Computed values

- an antiparallel bilayer of CdI2-type ZnCl2 on HfS2 midway between AbC AcB and AbC BaC stacking, sites lettered from the bottom, anions in capitals, strained to a common lattice: HSE06-D3(BJ) on r2SCAN+rVV10 geometries (remark: not checked against measurements; sensitive to the layer spacing, which this method didn't relax) ΔE vs. AbC AcB stacking 18.54 meV per unit cell